Simulation summary

At the r2SCAN+rVV10 level, initially clean Nb(110) after adsorption of 9.8 S atoms per nm² (0.92 nm² supercell) (remark: a rebuilt layer, which a real surface needn't reach; from a provisional projection) shows a mean S-Nb ICOHP (added S bonded to 4 Nb) of -2.71 eV and a mean S-Nb bond order ICOBI (added S bonded to 4 Nb) of 0.48.